## Cs4Bi2O5 (P-1)
HSE06 results
theoretical band gap: 3.57 eV

## zinc-blende LiF
HSE06 results
theoretical band gap: 10.10 eV
experiment: LiF (Fm-3m): band gap 13.6 eV (direct)